Simulation summary

compound  symmetry  method  remark  result
NaBiF4  P4/mmm  M11-L  -  hole effective mass m_h* harmonically averaged over directions 5.682 m₀
B2Si3GeP2  C2, #5  r²SCAN  -  hole effective mass m_h* harmonically averaged over directions 0.268 m₀; highest Gamma-point phonon wavenumber of the calculated cell 760.1 cm-1; formation energy referenced to the I-42d phases of BSi2P and BGe2P 1.490 meV atom⁻¹
Ag2In2Se3Te  C2, #5  r²SCAN  -  hole effective mass m_h* harmonically averaged over directions 0.157 m₀
Tl2ICl  Amm2, #38  optB88-vdW  -  hole effective mass m_h* harmonically averaged over directions 0.377 m₀
ilmenite-type CaPbO3  R-3, #148  r²SCAN  doubtful  hole effective mass m_h* harmonically averaged over directions 2.697 m₀
SrZnO2  P3121  r2SCAN+D3(BJ)  -  hole effective mass m_h* harmonically averaged over directions 2.519 m₀; highest Gamma-point phonon wavenumber of the calculated cell 651.7 cm-1
Sn2BiNbO6  R3, #146  r²SCAN  -  hole effective mass m_h* harmonically averaged over directions 0.614 m₀
NaAl2BiO6  R3, #146  DFT-LDA  -  hole effective mass m_h* harmonically averaged over directions 2.723 m₀
LaGaOS2  Pca2_1, #29  r2SCAN+D3(BJ)-ATM  -  hole effective mass m_h* harmonically averaged over directions 0.710 m₀
CaMg3AsSe2Cl  Immm, #71  r²SCAN  -  hole effective mass m_h* harmonically averaged over directions 0.597 m₀; highest Gamma-point phonon wavenumber of the calculated cell 291.5 cm-1; formation energy referenced to the I4/mmm phases of Ca4AsSe2Cl and Mg4AsSe2Cl 24.79 meV atom⁻¹
K2Cs2SSe  P4mm, #99  vdW-DF-cx  doubtful  hole effective mass m_h* harmonically averaged over directions 1.900 m₀
Zn4Te3Se  Cm, #8  GGA-PBEsol  -  hole effective mass m_h* harmonically averaged over directions 0.306 m₀; Hill shear modulus 8.23 GPa; Hill-averaged Young's modulus 22.44 GPa; highest Gamma-point phonon wavenumber of the calculated cell 232.7 cm-1; formation energy referenced to the I4/m phases of ZnSe and ZnTe 11.26 meV atom⁻¹; Poisson's ratio (Hill) 0.362